Calculated properties

| Formula | Space group | Case | Theory | Surface energy γ [J/m^2] |
|---|---|---|---|---|
| YAlC | Cmcm, no. 63 | (110) facet, 9.7 Å film | PET-OMAD-S (machine-learned potential) | 2.07 |
| cerium sesquisulfide | Pnma, no. 62 | (010) facet, 7.9 Å film | GGA-PBEsol | 1.03 |
| La3Ag4Sn2Ge2 | C2/m, no. 12 | (110) facet, 19.4 Å film | MACE-MPA-0 (machine-learned potential) | 0.88 |
| UPdIn | P-62m | (10-10) surface, 6.2 Å film | LDA | 1.72 |